Calculated properties

With r2SCAN ΔSCF, we obtain for an In atom (neighbours O at 2.16, 2.19, 2.21, 2.21, 2.23 and 2.32 Å; nearest metal Zn at 3.04 Å) in amorphous InGaZnO4 with a low mass density of 5.53 g cm⁻³ (defect-free, melt-quenched sample 2) (remark: not checked against measurements; a learned potential made the glass) a core-level In 3d binding-energy shift (relative to its element's mean in the defect-free film) of 0.18 eV. Calculations on an In atom (neighbours O at 2.15, 2.18, 2.20, 2.20, 2.28 and 2.32 Å; nearest metal In at 3.18 Å; 3.63 Å from the defect) at interstitial H (charge +1; as a hydroxyl; nearest metals In at 2.5 Å, In at 2.6 Å, In at 2.6 Å, In at 2.9 Å and In at 3.1 Å) in amorphous multicomponent oxide with In, Ga and Zn cations in a mole ratio of 10:1:1 with LAK ΔSCF on r2SCAN geometries (remark: not checked against measurements; a learned potential made the glass; without the cell's charged background, about 0.2 eV higher per unit of positive charge) yield a core-level In 3d binding-energy shift (relative to its element's mean in the defect-free film) of -0.07 eV. Calculations on an In atom (neighbours O at 2.06, 2.12, 2.14, 2.14 and 2.19 Å; nearest metal Zn at 3.13 Å; 2.67 Å from the defect) at an O vacancy (charge +2; the missing O was bonded to 2 In, 1 Ga and 1 Zn; nearest metals In at 2.0 Å, Zn at 2.2 Å, Ga at 2.3 Å, In at 2.7 Å and Zn at 3.3 Å) in amorphous multicomponent oxide with In, Ga and Zn cations in a mole ratio of 1:3:6 with r2SCAN ΔSCF (remark: not checked against measurements; a learned potential made the glass; includes a lasting rearrangement of the glass; without the cell's charged background, about 0.2 eV higher per unit of positive charge) yield a core-level In 3d binding-energy shift (relative to its element's mean in the defect-free film) of 0.14 eV. With r2SCAN ΔSCF, we obtain for an In atom (with a share of the trapped electrons; neighbours O at 2.16, 2.19 and 2.20 Å; nearest metal Zn at 2.75 Å; 3.31 Å from the defect) at interstitial H (charge -1; as a hydroxyl; nearest metals Zn at 2.4 Å, Zn at 2.5 Å, Zn at 2.6 Å, In at 2.8 Å and Zn at 3.1 Å) in amorphous multicomponent oxide with In, Ga and Zn cations in a mole ratio of 1:1:2 (remark: not checked against measurements; a learned potential made the glass; it may ionize in a larger cell; metals trap two of the electrons, and in HSE06 such forms are almost never as stable as charge +1; without the cell's charged background, about 0.2 eV higher per unit of positive charge) a core-level In 3d binding-energy shift (relative to its element's mean in the defect-free film) of -1.05 eV.